SrCu2In5 in C2/m, (010)-oriented surface, t_film = 7.8 Å by HSE12 -> calculated electronic band gap 0.00 eV
VGe2O6 in C2/c by r²SCAN (remark: without LO-TO splitting) -> highest Γ-point phonon frequency 981 cm⁻¹